Calculated properties

crystal & symmetry & theory & result \\
\hline
ScNb2MoC3H & P3m1 & r2SCAN & density 6.79 g/cm³; cohesive energy 6.44 eV/atom; states at Fermi level 0.443 per eV per atom \\
hexagonal Bi1 Rh1 Zr1 & P6$_{3}$mc & r2SCAN & density 10.21 g/cm³; energy above competing phases 29 meV/atom; cohesive energy 5.28 eV/atom \\